Calculated properties

r2SCAN on r2SCAN+rVV10 geometries predicts that a C atom (in C8H19MoN2; bonded to N and 3 C; one of 2 alike) of the adsorbed product of the step O-Mo(NtBu)2(NMe2)* → O-MoH(NtBu)2* + MeN=CH2 (earlier: Mo(NtBu)2(NMe2)2 binds at O-H and loses NMe2 as HNMe2) on α-cristobalite SiO2(101) with 4.9 single silanols per nm² (coverage 0.61 per nm²) (remark: the product may have lower forms) has an initial-state Bader charge of C (no core hole) of 0.41 e, a Bader charge on C in the core-hole state, including the charge of the hole of -0.69 e, a screening electrons gained by the adsorbate with the core hole (Bader count, which overstates charge transfer) of 0.12 and a range of initial-state C 1s core-level shifts among like atoms (max − min) of 0.22 eV.

r2SCAN on r2SCAN+rVV10 geometries gives a C atom (bonded to H, N and C) of intact adsorbed pyridine on pristine molybdenum (110) substrate (at a coverage of 0.89/nm²) an initial-state Bader charge of C (no core hole) of 0.26 e, a Bader charge on C in the core-hole state, including the charge of the hole of -0.81 e and a screening electrons gained by the adsorbate with the core hole (Bader count, which overstates charge transfer) of 0.84.

r2SCAN on r2SCAN+rVV10 geometries predicts that a C atom (in CO; bonded to O, and to 3 Co of the surface) of the adsorbed product of the step Ru(dmbd)(CO)3 → Ru(dmbd)(CO)2* + CO* (dmbd = 2,3-dimethylbutadiene) on pristine cobalt (0001) substrate (at a coverage of 1.19/nm²) (remark: the product may have lower forms) has an initial-state Bader charge of C (no core hole) of 0.56 e, a Bader charge on C in the core-hole state, including the charge of the hole of -0.10 e, a local spin magnetic moment on C in the ground state of -0.06 Bohr magnetons, a site-resolved C spin moment after core-hole creation of -0.15 Bohr magnetons and a screening electrons gained by the adsorbate with the core hole (Bader count, which overstates charge transfer) of 1.14.

r2SCAN on r2SCAN+rVV10 geometries gives a C atom (bonded to 2 H, C and I) of intact adsorbed EtI on (-111)-oriented monoclinic HfO2 after surface hydroxylation (2.3 × 10¹⁴ terminal and 2.3 × 10¹⁴ bridging OH groups/cm²) (at a coverage of 0.76/nm²) an initial-state Bader charge of C (no core hole) of -0.14 e, a Bader charge on C in the core-hole state, including the charge of the hole of -1.09 e and a screening electrons gained by the adsorbate with the core hole (Bader count, which overstates charge transfer) of 0.16.

DFT-r2SCAN gives a Zr_Si center in 4H-carborundum [P63mc, hexagonal] (4H polytype, charge 0, on the Si site with 4 C at 1.88 to 1.89 Å, atom: C with 4 Si at 1.91 to 1.93 Å and 1 Zr at 3.01 Å, 3.0 Å from the defect) a ground-state partial charge on carbon from Bader analysis of -2.71 e and a change in C Bader charge relative to the perfect crystal of 0.02 e.

r2SCAN on r2SCAN+rVV10 geometries predicts that a C atom (bonded to 3 H and C; one of 12 alike) of gaseous tetrakis(tert-butoxo)zirconium (Zr(OtBu)4) (isolated gas-phase molecule) has an initial-state Bader charge of C (no core hole) of 0.08 e and a Bader charge on C in the core-hole state, including the charge of the hole of -1.09 e.

r2SCAN on r2SCAN+rVV10 geometries predicts that a C atom (in C6H4N3; bonded to N and 2 C; one of 2 alike) of reacted benzotriazole (split into C6H4N3 (on Zr) and H (on O)) on hydroxylated m-ZrO2(-111) at a bridging OH coverage of 4.5 nm⁻² (at a coverage of 0.75/nm²) (remark: other products may be lower) has an initial-state Bader charge of C (no core hole) of 0.46 e, a Bader charge on C in the core-hole state, including the charge of the hole of -0.83 e, a screening electrons gained by the adsorbate with the core hole (Bader count, which overstates charge transfer) of 0.15 and a range of initial-state C 1s core-level shifts among like atoms (max − min) of 0.06 eV.

r2SCAN on r2SCAN+rVV10 geometries gives a C atom (in C9H24HfN3; bonded to 3 H and N; one of 3 alike) of the adsorbed product of the step Si-H* + Hf(NEtMe)4 → Si-Hf(NEtMe)3* + HNEtMe on fully H-covered Si(111) (one terminal H per top Si) (at a coverage of 0.87/nm²) (remark: the product may have lower forms) an initial-state Bader charge of C (no core hole) of 0.43 e, a Bader charge on C in the core-hole state, including the charge of the hole of -0.76 e and a screening electrons gained by the adsorbate with the core hole (Bader count, which overstates charge transfer) of 0.16.

r2SCAN on r2SCAN+rVV10 geometries predicts that a C atom (bonded to O and Co) of intact adsorbed CoCp(CO)2 on bare amorphous InGaZnO4 (coverage 0.86 per nm²) (remark: one small patch, and a learned potential made the glass; a bond of the surface opens) has an initial-state Bader charge of C (no core hole) of 0.99 e.

r2SCAN on r2SCAN+rVV10 geometries predicts that a C atom (bonded to 2 H, O and C; one of 2 alike) of gaseous diethoxy(methyl)silane (SiHMe(OEt)2) (isolated gas-phase molecule) has an initial-state Bader charge of C (no core hole) of 0.55 e and a Bader charge on C in the core-hole state, including the charge of the hole of -0.58 e.

r2SCAN on r2SCAN+rVV10 geometries predicts that a C atom (in C9H15Pt; bonded to 3 C and Pt) of the adsorbed product of the step Pt(MeCp)Me3 → C9H15Pt* + H* (Pt(MeCp)Me3 dissociates at a C-H bond of the ring's methyl) on pristine iridium (111) substrate (at a coverage of 0.98/nm²) (remark: the product may have lower forms) has an initial-state Bader charge of C (no core hole) of -0.16 e, a Bader charge on C in the core-hole state, including the charge of the hole of -1.16 e and a screening electrons gained by the adsorbate with the core hole (Bader count, which overstates charge transfer) of 0.80.

r2SCAN on r2SCAN+rVV10 geometries gives a C atom (in C4F5; bonded to 2 C, and to Ti of the surface) of reacted octafluorocyclobutane (split into F (on Ti), C4F5 (on Ti) and 2 × F (on Si and Ti)) on clean (001)-oriented C54 TiSi2 surface (at a coverage of 0.64/nm²) (remark: the thin slab distorts; the surface is metastable, as it has a lower form; other products may be lower) an initial-state Bader charge of C (no core hole) of -0.35 e, a Bader charge on C in the core-hole state, including the charge of the hole of -1.14 e and a screening electrons gained by the adsorbate with the core hole (Bader count, which overstates charge transfer) of 0.68.

r2SCAN on r2SCAN+rVV10 geometries predicts that a C atom (bonded to O and Mo; one of 4 alike) of intact adsorbed Mo(CO)6 on clean (100) facet of the cubic polymorph of TaN (distorted structure) (at a coverage of 0.65/nm²) (remark: the thin slab distorts; the surface is metastable, as it has a lower form) has an initial-state Bader charge of C (no core hole) of 0.90 e, a Bader charge on C in the core-hole state, including the charge of the hole of 0.26 e, a screening electrons gained by the adsorbate with the core hole (Bader count, which overstates charge transfer) of 0.94 and a range of initial-state C 1s core-level shifts among like atoms (max − min) of 0.20 eV.

DFT-r2SCAN predicts that an extra C atom in amorphous TiSi (in one cell, at the highest saddle of the easiest endless path, with nearby atoms Si 1.89, Ti 1.99, Ti 2.00, Ti 2.08 Å away) (remark: a learned potential made the glass) has a Bader charge on C of -1.94 e, a C partial volume (approx.) of 9.1 Å³ and a maximum host-atom displacement (Ti atom) of 0.31 Å.

r2SCAN on r2SCAN+rVV10 geometries predicts that a C atom (bonded to 2 H, N and C; one of 4 alike) of gaseous bis(diethylamino)silane (SiH2(NEt2)2) (isolated gas-phase molecule) has an initial-state Bader charge of C (no core hole) of 0.52 e and a Bader charge on C in the core-hole state, including the charge of the hole of -0.71 e.

r2SCAN on r2SCAN+rVV10 geometries predicts that a C atom (in C8H8O2Ru; bonded to 2 H and 2 C; one of 2 alike) of reacted tricarbonyl(1,3-cyclohexadiene)ruthenium (split into C8H8O2Ru (on W) and CO (on W)) on bare W(110) (coverage 0.88 per nm²) (remark: other products may be lower) has an initial-state Bader charge of C (no core hole) of 0.03 e and a range of initial-state C 1s core-level shifts among like atoms (max − min) of 0.16 eV.

r2SCAN on r2SCAN+rVV10 geometries predicts that a C atom (in C6H19N2Si, which has no bond to the surface; bonded to 3 H and Si; C-Si 1.85 Å) of reacted SiMe2(NMe2)2 (turned into C6H19N2Si (with H from the slab, with no bond to the surface)) on hydroxylated anatase TiO2(001) surface (4.7 terminal OH/nm²) (at a coverage of 0.78/nm²) (remark: the real surface's full reconstruction is left out; other products may be lower) has an initial-state Bader charge of C (no core hole) of -0.81 e, a Bader charge on C in the core-hole state, including the charge of the hole of -1.44 e and a screening electrons gained by the adsorbate with the core hole (Bader count, which overstates charge transfer) of 0.06.

DFT-r2SCAN gives interstitial C in Ta [Im-3m] (most stable site, C next to 6 Ta) a Bader charge on C of -1.95 e and a V_Bader(C) of 10.6 Å³.

DFT-r2SCAN gives C on O's site next to Cl on O's site in α-Al2O3 [R-3c] (charge +1, atom: C with 4 Al at 1.97 to 2.08 Å and 1 Cl at 1.99 Å, part of the defect) a ground-state partial charge on carbon from Bader analysis of -1.71 e.

r2SCAN on r2SCAN+rVV10 geometries predicts that a C atom (in CH3Ga; bonded to 3 H and Ga) of reacted GaMe3 (split into CH3Ga (on Al and N) and 2 × CH3 (on Al)) on AlN(10-10) (clean surface) (at a coverage of 1.08/nm²) (remark: other products may be lower) has an initial-state Bader charge of C (no core hole) of -0.37 e, a Bader charge on C in the core-hole state, including the charge of the hole of -1.23 e and a screening electrons gained by the adsorbate with the core hole (Bader count, which overstates charge transfer) of 0.31.

r2SCAN on r2SCAN+rVV10 geometries gives a C atom (in C2H5S; bonded to 2 H, C and S) of reacted EtSH (split into C2H5S (on Rh) and H (on Rh)) on pristine rhodium (111) substrate (at a coverage of 1.01/nm²) (remark: other products may be lower) an initial-state Bader charge of C (no core hole) of -0.10 e, a Bader charge on C in the core-hole state, including the charge of the hole of -1.06 e and a screening electrons gained by the adsorbate with the core hole (Bader count, which overstates charge transfer) of 0.70.

r2SCAN on r2SCAN+rVV10 geometries predicts that a C atom (bonded to 2 H, C and S) of intact adsorbed EtSH on RuAl(110) (clean surface) (at a coverage of 1.00/nm²) (remark: at best metastable, as a reacted form is lower) has an initial-state Bader charge of C (no core hole) of -0.10 e, a Bader charge on C in the core-hole state, including the charge of the hole of -1.07 e and a screening electrons gained by the adsorbate with the core hole (Bader count, which overstates charge transfer) of 0.69.

r2SCAN on r2SCAN+rVV10 geometries gives a C atom (bonded to 3 H and Ga; one of 3 alike) of intact adsorbed GaMe3 on TiN(111) covered by 2/3 ML O + 1/3 ML OH, both on the N sites that continue the bulk lattice (at a coverage of 1.08/nm²) (remark: an idealized termination) an initial-state Bader charge of C (no core hole) of -0.43 e.

r2SCAN on r2SCAN+rVV10 geometries gives a C atom (bonded to 2 H, O and C; one of 4 alike) of gaseous tetraethoxotitanium (Ti(OEt)4) (isolated gas-phase molecule) an initial-state Bader charge of C (no core hole) of 0.57 e, a Bader charge on C in the core-hole state, including the charge of the hole of -0.52 e and a range of initial-state C 1s core-level shifts among like atoms (max − min) of 0.27 eV.

r2SCAN on r2SCAN+rVV10 geometries predicts that a C atom (bonded to N and 3 C) of gaseous (tert-butylimido)tris(diethylamido)tantalum (Ta(NtBu)(NEt2)3) (isolated molecule) has an initial-state Bader charge of C (no core hole) of 0.52 e and a Bader charge on C in the core-hole state, including the charge of the hole of -0.64 e.

r2SCAN on r2SCAN+rVV10 geometries gives a C atom (in CO; bonded to O, and to Ru of the surface) of reacted W(CO)6 (split into C5O5W (on Ru) and CO (on Ru)) on 0.25 ML O(hcp)/Ru(0001)-(2×2) (at a coverage of 0.99/nm²) (remark: other products may be lower) an initial-state Bader charge of C (no core hole) of 0.89 e, a Bader charge on C in the core-hole state, including the charge of the hole of 0.23 e and a screening electrons gained by the adsorbate with the core hole (Bader count, which overstates charge transfer) of 1.10.

r2SCAN on r2SCAN+rVV10 geometries predicts that a C atom (bonded to 2 H, C and Zn; one of 2 alike) of gaseous diethylzinc (ZnEt2) (isolated molecule) has an initial-state Bader charge of C (no core hole) of -0.32 e and a Bader charge on C in the core-hole state, including the charge of the hole of -1.14 e.

r2SCAN on r2SCAN+rVV10 geometries predicts that a C atom (bonded to 3 H and N; one of 3 alike) of gaseous trimethylamine (NMe3) (isolated gas-phase molecule) has an initial-state Bader charge of C (no core hole) of 0.34 e and a Bader charge on C in the core-hole state, including the charge of the hole of -0.76 e.

r2SCAN on r2SCAN+rVV10 geometries gives a C atom (bonded to 3 H and N; one of 8 alike) of gaseous tetrakis(dimethylamido)hafnium (Hf(NMe2)4) (isolated gas-phase molecule) an initial-state Bader charge of C (no core hole) of 0.36 e, a Bader charge on C in the core-hole state, including the charge of the hole of -0.73 e and a range of initial-state C 1s core-level shifts among like atoms (max − min) of 0.13 eV.

r2SCAN on r2SCAN+rVV10 geometries gives a C atom (bonded to H, 2 C and Zr; C-C 1.41 to 1.42 Å, C-Zr 2.56 Å; one of 4 alike) of gaseous methoxo(methyl)bis(methylcyclopentadienyl)zirconium (Zr(MeCp)2Me(OMe)) (isolated gas-phase molecule) an initial-state Bader charge of C (no core hole) of -0.17 e, a Bader charge on C in the core-hole state, including the charge of the hole of -1.27 e and a range of initial-state C 1s core-level shifts among like atoms (max − min) of 0.15 eV.

r2SCAN on r2SCAN+rVV10 geometries predicts that a C atom (bonded to 3 C, and to Cu of the surface) of intact adsorbed benzaldehyde on pristine copper (111) substrate (at a coverage of 1.14/nm²) has an initial-state Bader charge of C (no core hole) of -0.14 e, a Bader charge on C in the core-hole state, including the charge of the hole of -1.28 e and a screening electrons gained by the adsorbate with the core hole (Bader count, which overstates charge transfer) of 0.89.